Calculated properties

We ran r2SCAN+rVV10 shifted to the HSE06 gap on Cs₆SF₄ (Cmcm) and found that its refractive index at long wavelengths is 1.71, its electronic permittivity is 2.92, its refractive index at 589 nm is 1.75, its birefringence at long wavelengths is 0.028, its birefringence at 589 nm is 0.041 and its Abbe number is 21.

When CsAg₂Br₂Cl (Cmcm) is calculated with r2SCAN+rVV10 shifted to the HSE06 gap, the refractive index at long wavelengths is 1.86, the electronic permittivity is 3.45, the refractive index at 589 nm is 1.91, the birefringence at long wavelengths is 0.010, the birefringence at 589 nm is 0.005 and the Abbe number is 23.

We ran r2SCAN+U+rVV10 shifted to the HSE06 gap on Tl2HgMnBr6 (P-1) and found that its refractive index at long wavelengths is 2.19, its electronic permittivity is 4.79, its refractive index at 589 nm is 2.34, its birefringence at long wavelengths is 0.105, its birefringence at 589 nm is 0.116 and its onset of direct absorption at 1 per μm is 2.60 eV.

We ran r2SCAN+rVV10 shifted to the HSE06 gap on Cs₂PbS₂ (P2₁/c) and found that its refractive index at long wavelengths is 2.16, its electronic permittivity is 4.67, its refractive index at 589 nm is 2.31, its birefringence at long wavelengths is 0.139, its birefringence at 589 nm is 0.166 and its onset of direct absorption at 1 per μm is 2.84 eV.